1. V3PdCu [I4mm]: MS-B86bl volume 13.2 Å³/atom